Simulation summary

low-density a-InGaZnO4 model with ρ = 5.24 g·cm⁻³, O atom (bonded to 1 In, 1 Ga and 1 Zn at 1.83 to 2.21 Å), quenched, defect-free, sample ID 8 by r2SCAN with semicore states (remark: such values missed their lab check; a learned potential made the glass) => ¹⁷O C_Q 4.97 MHz
a-TiO2 slab with 4.1 surface OH per nm², bis(ethylcyclopentadienyl)ruthenium adsorbed on a full inhibitor layer of bis(dimethylamino)dimethylsilane (bound by SiMe2(NMe2)2 + H* → SiC4H12N* + C2H7N; 2.0 per nm²), less one molecule per cell,, A = 1.46 nm² per cell by transition-state theory on rev-vdW-DF2//r2SCAN+rVV10 (remark: not checked against measurements; one patch of a glass that a learned potential made; with estimated vibrations) => Arrhenius E_des for intact molecular desorption at 250 °C 0.79 eV, log10 of the molecular desorption rate constant in s⁻¹ at 150 °C 8.8, log10 of the molecular desorption rate constant in s⁻¹ at 250 °C 10.7, log10 of the molecular desorption rate constant in s⁻¹ at 350 °C 11.9
amorphous SiO2 with 4.1 OH per nm², reaction [C6H4N3]* + HfCp(NMe2)3 → NMe2* + [C6H4N3]Hf(C5H5)(NMe2)2 (HfCp(NMe2)3 = (cyclopentadienyl)tris(dimethylamido)hafnium) at a full inhibitor layer of benzotriazole (bound by benzotriazole + OH* → C6H4N3* + H2O; 2.1 per nm²), 1.45 nm² cell by rev-vdW-DF2//r2SCAN+rVV10 (remark: not checked against measurements; an unconfirmed saddle; one patch of a glass that a learned potential made; the slab has a lower form) => transition-state energy referenced to the reactants at infinite separation 0.30 eV, E_TS − E_IS, with the adsorbed state as initial state (IS) 1.20 eV
the reaction CHCHCHCH(C)O* + O* → CHCCHCH(C)O* + OH* on Mo(111) by harmonic transition-state theory on optB88-vdW//rev-vdW-DF2 (remark: the same calculation in rev-vdW-DF2 missed its lab check on barriers) => base-10 logarithm of the per-site forward rate constant in s⁻¹ at 200 °C and unit coverages -4.2, base-10 logarithm of the per-site forward rate constant in s⁻¹ at 300 °C and unit coverages -1.1, base-10 logarithm of the per-site forward rate constant in s⁻¹ at 400 °C and unit coverages 1.0, lg(k_rev/s⁻¹) at 300 °C, site-normalised, unit coverages 4.2
amorphous indium gallium zinc oxide with an atomic ratio of In:Ga:Zn = 1:1:4, O atom (bonded to 2 Ga and 2 Zn at 1.87 to 2.32 Å), quenched, defect-free, sample ID 4 by r2SCAN with semicore states (remark: such values missed their lab check; a learned potential made the glass; the sign means little, as η is near 1) => ¹⁷O C_Q -3.55 MHz
Re adatom on free-standing h-BN monolayer containing a four-atom nanopore (one N and its three nearest neighbours) with O in place of its 6 rim atoms by rev-vdW-DF2 on r2SCAN+rVV10 geometries (remark: not checked against measurements) => out-of-plane migration barrier through the layer from the landing site 1.56 eV
the Σ19 (331)[1-10] symmetric tilt grain boundary in rock-salt HfN by r2SCAN + Landauer transport (remark: this method missed its lab check on pure metals' clean boundaries; may not be converged) => AR 1.24 fΩ m², average probability of electron reflection 59.0 %, G/A (Landauer) 0.4754 ×10¹⁵ S/m²
Y,Ta-codoped polar orthorhombic ZrO2 (Pca2₁) with 6.25% Y and 6.25% Ta on the cation sites, in-plane lattice fixed to the polar phase's (001) plane at -2% biaxial strain, most stable orientation of this phase, one Zr28Y2Ta2O64 special quasirandom structure by HSE06 on r2SCAN+rVV10 geometries (remark: not checked against measurements) => calculated band gap (counting any defect levels) 5.3 eV
orthorhombic Pd2In (Pnma), at the r2SCAN equilibrium geometry, lattice constants ordered b < a < c by r2SCAN => areal ballistic conductance for transport normal to the (111) plane 0.594 ×10¹⁵ S/m²
clean (0001) surface of ruthenium, reaction [C2H3O2]* + MoCl5 → Cl* + [C2H3O2]MoCl4* at a full inhibitor layer of acetic acid (bound by AcOH → C2H3O2* + ½ H2; 7.6 per nm²), less one molecule per cell,, surface cell area 1.57 nm², p = 10 Pa by transition-state theory on rev-vdW-DF2//r2SCAN+rVV10 (remark: not checked against measurements; from a constrained structure, not a true saddle; the adsorbed precursor is ionized, so this holds only at about one per cell; the product can fall back, so it assumes a further step that takes 1 s; the top may be a constrained point on the way into the layer; with estimated vibrations) => log10(r_net / s⁻¹) per site at 250 °C, competing reactions neglected 2.1, log10(r_net / s⁻¹) per site at 400 °C, competing reactions neglected -0.7, log10(r_net / s⁻¹) per site at 550 °C, competing reactions neglected -3.1
acetic acid adsorbed on clean Rh(111), molecularly adsorbed at 1.01 per nm² by r2SCAN+rVV10 (remark: this method missed its lab check) => energy of adsorption, negative when adsorption is favorable -1.01 eV
bare Pt(111), MoO2Br2 adsorbed, 1.07 nm² cell by transition-state theory on r2SCAN+rVV10 (remark: its electronic state is in doubt; the adsorbed molecule has a nearly broken bond) => Arrhenius E_des for intact molecular desorption at 250 °C 2.01 eV, log10 of the pre-exponential factor for molecular desorption in s⁻¹ at 250 °C 17.6, log10 of the molecular desorption rate constant in s⁻¹ at 150 °C -6.4, log10 of the molecular desorption rate constant in s⁻¹ at 250 °C -1.8, log10 of the molecular desorption rate constant in s⁻¹ at 350 °C 1.3, log10 of the molecular desorption rate constant in s⁻¹ at 450 °C 3.5